Computed values

At the transition-state theory on PBEsol with r2SCAN+rVV10's prefactor level, one adsorbed antimony atom at a step with a triangular microfacet (B type) on the (111) surface of copper (remark: the same calculation in r2SCAN+rVV10 missed its lab check on barriers; the prefactor is assumed, and may be tenfold off; only a scale, as the barrier is under 3 kT) shows an exchange rate per path for step descent at 25 °C of 6.3e+11 s⁻¹, an exchange rate per path for step descent at 100 °C of 7.6e+11 s⁻¹, an exchange rate per path for step descent at 250 °C of 9.5e+11 s⁻¹ and an exchange rate per path for step descent at 400 °C of 1.1e+12 s⁻¹.

According to transition-state theory on r2SCAN+rVV10 with PBEsol's prefactor, an isolated Sb adatom at the A-type step (square microfacet) of Rh(111) (remark: this method missed its lab check on barriers; the slab's magnetism may be an artefact; the prefactor is assumed, and may be tenfold off) has an exchange rate per path for step descent at 25 °C of 80 s⁻¹, an exchange rate per path for step descent at 100 °C of 9800 s⁻¹, an exchange rate per path for step descent at 250 °C of 2.4e+06 s⁻¹ and an exchange rate per path for step descent at 400 °C of 4.9e+07 s⁻¹.